{"compound": "orthorhombic AlGaNAs", "space_group": "P2221, No. 17", "system": "Sb substituting for As, sublattice concentration 1/8", "method": "HSE06", "substitutional energy [eV]": 1.71}